Compound  System  Functional  Remark  Result
SnO2 in the amorphous state  reaction Sn-O + HCl → Sn-Cl + H-O of one molecule with one Sn-O bond, local geometry of one bond selected for a low transition state: length 2.05 Å, Sn–O–Sn angles involving it 106° and 126°, 5 O nearest neighbours at the attacked Sn, 3 Sn at the leaving O  PBE0-D3(BJ) on r2SCAN+rVV10 geometries  the same calculation in r2SCAN+rVV10 missed its lab check on reaction energies; a learned potential made the glass; other bonds change too; the search is unsure in glasses with a metal; the molecule falls apart with no barrier; the attacked bond doesn't fully break  energy change on reaction, starting from the free gas and the gas-free glass (negative when favoured) 0.10 eV
OH-covered a-HfO2 with 6.7 OH nm⁻²  reaction O-H* + Ta(NtBu)(NEt2)3 → O-Ta(NtBu)(NEt2)2* + HNEt2 (first ligand exchange), lateral cell area of 1.19 nm²  ωB97M-V//r2SCAN+rVV10  not checked against measurements; one patch of a glass that a learned potential made; other bonds change too  energy of the separated products relative to the separated reactants -1.81 eV; E_rxn with the gaseous product still adsorbed, relative to the separated reactants -2.63 eV; desorption energy E_des (gaseous product) 0.82 eV
reaction Si2H6* → 2 SiH3* on Si-terminated C54-TiSi2(111) precovered with 5.9 I per nm²  lateral cell area: 1.36 nm²  r2SCAN+rVV10//rev-vdW-DF2  not checked against measurements; the surface itself rearranges; the layer has a lower arrangement that the search missed  reaction energy at infinite separation of the adsorbed species -0.48 eV
clean (0001)-oriented β-Si3N4 surface  etch step CHF3(g) → CHF (on 1 N) + 2 F (each on 1 Si), with the surface's Si-N parted, and Si-N and Si-N formed (CHF3 breaking its C-F bond), 1.50 nm² slab model  r2SCAN+rVV10  not checked against measurements; the surface is metastable, as it has a lower form  product energy minus the sum of the isolated reactant energies -5.60 eV
clean w-ZnO(10-10)  reaction WF5* → WF4* + F* (further dissociation; following WF6 → WF5* + F*; the grafted W is bonded to one O of the surface), lateral cell area of 1.34 nm²  ωB97M-V//r2SCAN+rVV10  not checked against measurements; the initial surface has a lower form  energy change of the reaction 0.01 eV; ΔEr to the product at the lowest-energy site found -1.43 eV
the reaction SiClOCH3* → CH3O* + SiCl* on Si-terminated HfSi(210) (axes b < c < a)  -  rev-vdW-DF2  not checked against measurements  reaction energy at infinite separation of the adsorbed species -0.01 eV
Al–F bond scission in adsorbed Al(N(CH3)2)F on Al-terminated D023-ZrAl3(110), giving Al(N(CH3)2)* + F*  -  r2SCAN+rVV10//rev-vdW-DF2  this method puts whole depositions too far uphill  reaction energy at infinite separation of the adsorbed species 0.44 eV
a-SiBCN containing 8 at.% H (Si28B24N54C8H10 cell)  reaction Si-N + CH3OH → Si-OCH3 + H-N of one molecule with one Si-N bond, 3-bond average, typical sites  r2SCAN on r2SCAN+rVV10 geometries  the same calculation in r2SCAN+rVV10 missed its lab check on reaction energies; the glass is a bond-switching model; this glass's gap and easiest reactions may be those of defects; many such bonds gave no path; at some sites the attacked bond doesn't fully break  energy change on reaction, starting from the free gas and the gas-free glass (negative when favoured) 2.07 eV
the reaction HCOOH* → HCO* + OH* on Ir(211) precovered with 1.8 CH2CHCH2 per nm²  1.09 nm² cell  RPBE//rev-vdW-DF2  not checked against measurements  reaction energy at infinite separation of the adsorbed species -0.73 eV
elementary step NH3* → NH2* + H* on I-covered Mo(321) with 6.3 preadsorbed I atoms per nm²  lateral cell area: 1.11 nm²  r2SCAN+rVV10//rev-vdW-DF2  not checked against measurements  reaction energy at infinite separation of the adsorbed species -0.81 eV
reaction NiCp(NO)* → Ni(Cp)* + NO* on Al-terminated Ni2Al3(10-11)  -  optB88-vdW//rev-vdW-DF2  this method puts whole depositions too far uphill  reaction energy at infinite separation of the adsorbed species -2.36 eV
Ru(10-10) at a terrace loading of 1.1 Cl/nm²  etch step *RuO + *Cl → RuOCl(g) (the Ru is an adatom, and takes Cl from the terrace), A = 0.92 nm² per surface cell  r2SCAN+rVV10  not checked against measurements; r2SCAN+rVV10's magnetism here may be an artefact  energy change of the surface reaction up to the adsorbed products, without desorption -0.04 eV; E_rxn to the adsorbed product (lowest-energy configuration found) -0.43 eV